DFT results

| crystal | symmetry | theory | result |
|---|---|---|---|
| Ba2IrZnS6 | Fm-3m | PBEsol | lowest optical phonon frequency at Γ (imaginary shown as negative) -62.85 cm-1 |
| Hf2Zr2Pt3Au | P1 | HSE06 | calculated band gap 0.0 eV |